Formula; Space group; System; Theory; Remark; Result
amorphous In-Ga-Zn-O (In:Ga:Zn = 2:1:3); -; "O atom (bonded to 2 In and 2 Zn; 3.11 Å from the defect) at interstitial H (charge -1; as a hydroxyl; nearest metals In at 2.5 Å, Zn at 2.7 Å, In at 2.8 Å, In at 2.8 Å and In at 3.1 Å)"; LAK on r2SCAN geometries; "such values missed their lab check; a learned potential made the glass; it may ionize in a larger cell; metals trap two of the electrons, and in HSE06 such forms are almost never as stable as charge +1; includes a lasting rearrangement of the glass"; ¹⁷O quadrupolar coupling constant C_Q -3.17 MHz
complexation equilibrium [CoF(H2O)5]²⁺ + F⁻ ⇌ [CoF2(H2O)4]⁺ + H2O in water; -; -; LC-ωPBE-D3(BJ)/SMD//B3LYP-D4 with no outer waters; "the same calculation in ωB97M-V/SMD missed its lab check; the method's mean absolute error on like measurements is 8.8 log units"; log10 of the complex formation constant at 25 °C 18.1
wurtzite GaN doped with Ca on 6.25% of cation sites and charge-compensated by vacancies on 2.08% of the N sites; -; zero pressure, single Ga45Ca3N47 SQS realization, lowest switching path found with all atoms free to move independently, 48 f.u.; HSE06 on r2SCAN+rVV10 geometries; not checked against measurements; energy barrier for polarization reversal 94.5 meV per formula unit
rutile-type TiO2 with 1 Zr substituted for Ti per 8 formula units; -; monodomain P1 phase at 0 K, epitaxially strained in the (101) plane to match MoO2, ideal rutile parent axes, fixed-strain conditions; GGA-PBEsol; "the same calculation in r2SCAN+rVV10 missed its lab check; for one orientation of the dopants; the cell is polar, so this may be a frozen ferroelectric's response; undoped rutile TiO2 comes out much too soft"; "average total (electronic + ionic) dielectric constant 158; static dielectric constant perpendicular to the film 157; static κ along the a axis 121; static dielectric constant along b 156; static dielectric constant along c 196"
Si(111):H with one H per top Si; -; etch step (*Si)SiH2F + HF(g) → *SiH + SiH2F2(g) (HF breaking the last Si-Si back bond), A = 1.15 nm² per surface cell; transition-state theory on ωB97M-V//r2SCAN+rVV10 with a CCSD(T) cluster correction; r2SCAN+rVV10 missed its lab check on barriers; "log10 of the reaction rate per free site (s⁻¹) from the gas at 1 Torr and 25 °C -20.9; log10 of the reaction rate per free site (s⁻¹) from the gas at 1 Torr and 250 °C -10.9; log10 of the reaction rate per free site (s⁻¹) from the gas at 1 Torr and 600 °C -5.4; log10 of the first-order rate constant in s⁻¹ for reaction of the adsorbed reactant at 25 °C -15.9; log10 of the first-order rate constant in s⁻¹ for reaction of the adsorbed reactant at 250 °C -4.2; log10 of the first-order rate constant in s⁻¹ for reaction of the adsorbed reactant at 600 °C 2.1"
the reaction Al(CH3)3Cl* → Al(CH3)2Cl* + CH3* on Al/Sc-terminated Al3Sc(111); -; -; harmonic transition-state theory on rev-vdW-DF2; this method missed its lab check on barriers; common logarithm of the rate constant of the back reaction in s⁻¹ per site, at 300 °C and unit coverages 3.4
the reaction Co(CO)2(NO)* → Co(CO)(NO)* + CO* on Al/Co-terminated CoAl(110); -; -; harmonic transition-state theory on rev-vdW-DF2; this method missed its lab check on barriers; "log₁₀ of the forward rate constant k_f (s⁻¹) at 200 °C 9.3; log₁₀ of the forward rate constant k_f (s⁻¹) at 300 °C 9.9; log₁₀ of the forward rate constant k_f (s⁻¹) at 400 °C 10.2; common logarithm of the rate constant of the back reaction in s⁻¹ per site, at 300 °C and unit coverages 6.7"
hydroxylated monoclinic HfO2(-111), with 2.3 terminal OH and 2.3 bridging OH per nm²; -; "surface Hf atom (bonded to 6 O, and to N of the adsorbate; 1.8 Å below the adsorbate-free surface's top heavy atom; one of 2 alike) beside the adsorbed product of the step O-H* + Zr(NMe2)4 → O-Zr(NMe2)3* + HNMe2, coverage 0.76 per nm²"; HSE06 ΔSCF on r2SCAN+rVV10 geometries; "its lab check passed, but had no case like this; its calibration, in a metal, may not carry over; the product may have lower forms; less sure for a transition metal in a compound"; Hf 4f7/2 core ionization energy (relative to the vacuum level of the surface with no adsorbate, calibrated using one experimental peak) 21.29 eV
freestanding Al2O3 thin film with (100) surfaces and 8 cation layers derived from the bulk θ structure (C2/m); -; indices based on a 11.8 × 2.9 × 5.6 Å unit cell, bare surfaces; one-shot HSE06 on r2SCAN+rVV10 orbitals and geometries; not checked against measurements; "surface energy (mean of both faces) 0.68 J/m²; energy relative to the bulk α (corundum, R-3c) phase 131.0 meV per cation; energy of the crystal that it was cut from relative to the bulk α (corundum, R-3c) phase 45.1 meV per cation"
gas-phase dissociative electron attachment e⁻ + TiCp(OMe)2 → Ti(OMe)2⁻ + Cp; -; -; r2SCAN-D4//ωB97X-D3(BJ); not checked against measurements; thermochemical onset at 0 K 3.65 eV
Mo(PF3)6* → Mo(PF3)5* + PF3* on the Si-terminated (10-11) surface of hexagonal MoSi2; -; -; rev-vdW-DF2; this method puts whole depositions too far uphill; reaction energy E_rxn, non-interacting separate adsorbates -0.66 eV
Y + Ba system (two neutral atoms in free space); -; b = 0 trajectory on the lowest electronic state found, as a function of relative translational energy; scalar-relativistic MP2; not checked against measurements; turning-point distance for a collision energy of 3000 eV 0.504 angstrom
diamond-cubic Ge; Fd-3m; Si on Ge's site, neutral, 1e20 defects/cm³; r2SCAN + T-matrix and Boltzmann transport; this method missed its lab check; "200 K lattice thermal conductivity 80.9 W m⁻¹ K⁻¹; 400 K lattice thermal conductivity 40.0 W m⁻¹ K⁻¹; 600 K lattice thermal conductivity 26.2 W m⁻¹ K⁻¹"
bare Ru(0001); -; inhibitor layer of 1,3-diisopropylimidazol-2-ylidene (bound by IiPr → C9H15N2* + ½ H2), 1.57 nm² cell; rev-vdW-DF2//r2SCAN+rVV10; r2SCAN+rVV10 missed its lab check on layers' densities and losses; saturated surface coverage, with filling stopped when sites run out or the energy gain per further molecule is more than 2.0 eV below that of the first 1.9 molecules per nm²
wurtzite-type GaN with erbium substituted on 8.33% of the cation sites; -; zero stress, one Ga44Er4N48 special quasirandom structure (SQS), single-domain; r2SCAN+rVV10; not checked against measurements; "piezoelectric modulus e33 1.08 C/m2; piezoelectric modulus e31 -0.50 C/m2; piezoelectric modulus e15 -0.31 C/m2; effective e31 of a clamped film -0.85 C/m2"
the gas-phase dissociation Pt(CO)2(NH3)⁻ (in loosely held pieces) → Pt(CO)2⁻ + NH3; -; -; ωB97M-V//ωB97X-D3(BJ); not checked against measurements; ΔE_diss(0 K) 0.23 eV